First-principles data

At the DFT (PBEsol) level, Mo2NiB2 [Immm] shows a shear modulus G of 196 GPa and a Young modulus of 489 GPa.